{"formula": "HfSSe", "case": "sheet", "xc": "PBE+D3(BJ)", "EA [eV]": 5.0}
{"formula": "ordered Mg0.5Zn0.5SiO3", "sg": "Cm, no. 8", "case": "1 + 1 superlattice", "xc": "GGA-PBE", "enthalpy of formation [eV/atom]": -2.3}